formula & symmetry & functional & result \\
\hline
RuTbAsO & P4/nmm & DFT (r2SCAN) & n(Tb 5d) per atom summed over filled states 1.4; band center ε_5d − EF of occupied Tb states -4.63 eV; n(Ru 4d) per atom summed over filled states 7.5; band center ε_4d − EF of occupied Ru states -2.44 eV; n(As 4s) per atom summed over filled states 1.6; band center ε_4s − EF of occupied As states -11.75 eV \\
InNb3Ti4 & P4/mmm & DFT (r2SCAN) & avg. Bader vol. (Ti) 12.7 Å^3; avg. Bader vol. (Nb) 22.5 Å^3; avg. Bader vol. (In) 24.6 Å^3 \\
K5CmMo4O16 & P2/m & DFT (r2SCAN) & avg. Bader vol. (K) 19.5 Å^3; ⟨V_Bader⟩(Cm) 18.1 Å^3; avg. Bader vol. (Mo) 10.8 Å^3; avg. Bader vol. (O) 17.4 Å^3 \\
CoY5Te2 & Pnma & r²SCAN+rVV10 & avg. Bader vol. (Y) 19.8 Å^3; avg. Bader vol. (Co) 33.4 Å^3; avg. Bader vol. (Te) 39.2 Å^3 \\
Al4RhRu3 & I4/mmm & DFT (r2SCAN) & cell volume per atom 13.2 Å3/atom \\
TiYN2 & R-3m & DFT (r2SCAN) & modulus of rigidity 156 GPa; Young's modulus 379 GPa; Poisson's ratio (μ) 0.21; mass density 5.83 g cm⁻³; hydrostatic bulk modulus 221 GPa; Ranganathan–Ostoja-Starzewski anisotropy index 0.04 \\
BiZnNi & P2_1/m & DFT (r2SCAN) & lightness in the CIE L*a*b* color space 81; CIELAB red-green coordinate a* 2; CIELAB b* 7; chroma in the CIE L*a*b* colour space 7 \\
CsZn2MnI8 & R-3 & r²SCAN+U+rVV10 & N(EF) including spin-orbit coupling 0.86 per eV per atom \\
MnCdNaCl5 & C2/c & r²SCAN+U+rVV10 & energy above the ground-state hull 69 meV/atom; mass density 2.99 g cm⁻³ \\
C11H16N2O6Zn & P1 & r²SCAN+rVV10 & shortest Zn–O distance 1.96 Å \\
K6Ge2O7 & P2_1/c & r²SCAN with spin–orbit coupling & hole-band spin splitting 0.00 meV; valence-band linear Rashba/Dresselhaus spin-splitting coefficient 0.00 eV Å; spin-orbit-induced spin splitting in the conduction band 0.00 meV; spin-splitting strength α in the conduction band 0.00 eV Å \\
Sr2IrSi2 & C2/m & DFT (r2SCAN) & spectral reflectance R(λ) at 450 nm 41 %; spectral reflectance R(λ) at 550 nm 41 %; spectral reflectance R(λ) at 633 nm 42 %; spectral reflectance R(λ) at 650 nm 43 % \\
LaCmV2O8 & I-4m2 & DFT (r2SCAN) & electron density-of-states effective mass 0.73 m0; Nc at room temperature 1.6e+19 per cm³; energy separation to the next conduction band of the same spin 0.58 eV; separation between the spin-up and spin-down conduction band minima 0.10 eV; hole effective mass mh* 7.4 m0; valence band DOS mass 6.1 m0 \\
AlY2Ge3 & Pnma & DFT (r2SCAN) & n(Ge 4p) per atom summed over filled states 2.9; band center ε_4p − EF of occupied Ge states -3.16 eV \\
Ni4MnV & C2/m & DFT (r2SCAN) & vanadium site moment -1.32 μB; manganese site moment 3.22 μB \\
AlBa2F7 & C2/c & DFT (r2SCAN) & modulus of rigidity 17.6 GPa; Young's modulus 47.7 GPa; Poisson's ratio (μ) 0.35; mass density 4.52 g cm⁻³; hydrostatic bulk modulus 53.7 GPa; Ranganathan–Ostoja-Starzewski anisotropy index 1.7 \\
K2NiF4-type FeK2F4 & - & r²SCAN+U & principal EFG component Vzz at the K site -1.25 ×10²¹ V/m²; (Vxx − Vyy)/Vzz at the K site 0.00; size of the K NMR quadrupolar coupling CQ 1.83 MHz; highest K NQR frequency 0.913 MHz; principal EFG component Vzz at the Fe site 17.6 ×10²¹ V/m²; (Vxx − Vyy)/Vzz at the Fe site 0.00 \\
Ca2Ag3Ga2 & C2/m & DFT (r2SCAN) & lightness in the CIE L*a*b* color space 84; CIELAB red-green coordinate a* 2; CIELAB b* 3; chroma in the CIE L*a*b* colour space 4 \\
C15 CaNi2 & Fd-3m & DFT (r2SCAN) & avg. spin mag. moment per Ni (own + induced) 0.19 μB \\
Bi4KF13 & I-4 & r²SCAN shifted to the HSE06 gap & long-wavelength index of refraction 1.75; high-frequency dielectric constant 3.06; refractive index n (λ = 589 nm) 1.77; optical anisotropy Δn in the long-wavelength limit 0.002; Δn at 589 nm 0.003; Abbe number (νd) 45 \\
NbHf2C3 & P-3m1 & DFT (r2SCAN) & principal EFG component Vzz at the Hf site 2.11 ×10²¹ V/m²; (Vxx − Vyy)/Vzz at the Hf site 0.00; size of the Hf NMR quadrupolar coupling CQ 172 MHz; highest Hf NQR frequency 36.9 MHz; principal EFG component Vzz at the Nb site -2.92 ×10²¹ V/m²; (Vxx − Vyy)/Vzz at the Nb site 0.00 \\
Ga2Co4MnV & R-3m & DFT (r2SCAN) & K0 189 GPa \\
La4K5Si4O16F & I-4 & DFT (r2SCAN) & principal EFG component Vzz at the F site -2.86 ×10²¹ V/m²; (Vxx − Vyy)/Vzz at the F site 0.00 \\
InKFr2Br6 & Fm-3m & hybrid DFT (HSE06) & theoretical smallest direct gap 3.74 eV; theoretical band gap with SOC 3.63 eV; theoretical SOC-corrected minimum direct gap 3.63 eV \\
V2PtSe7 & C2/m & r²SCAN+rVV10 & magnetic moment per atom 0.00 μB per atom \\
La2Ca4Sb3O2 & I4/mmm & r²SCAN+rVV10 & lightness in the CIE L*a*b* color space 64; CIELAB red-green coordinate a* -6; CIELAB b* 0.00; chroma in the CIE L*a*b* colour space 6 \\
Sn3Ca5 & P6_3/mcm & DFT (r2SCAN) & principal EFG component Vzz at the Sn site 20.0 ×10²¹ V/m²; (Vxx − Vyy)/Vzz at the Sn site 0.64 \\
Cu2Ni2Sr3As4 & P-3m1 & DFT (r2SCAN) & ε2^inter(3 eV) 8.9; ε2^inter(5 eV) 6.7 \\
HfPm2Cs2Te6 & C2/m & r²SCAN+rVV10 & electron mass parallel to the b-axis 0.31 m0; electron effective mass m* along a direction tilted 9° from the reciprocal axis a* 0.85 m0; electron mass 9° off the c-axis 1.9 m0 \\
C16H12N2NiO5 & P-1 & r²SCAN+rVV10 & theoretical smallest direct gap 2.03 eV \\
RbIrTeO6 & P312 & hybrid DFT (HSE06) & theoretical smallest direct gap 1.81 eV \\
Fe4Sm2Ba2O11 & Cmmm & r²SCAN+U & electron density-of-states effective mass 2.3 m0; Nc at room temperature 8.9e+19 per cm³; energy separation to the next conduction band of the same spin 0.14 eV; hole effective mass mh* 2.4 m0; valence band DOS mass 5.8 m0; effective density of states in the valence band at room temperature 3.5e+20 per cm³ \\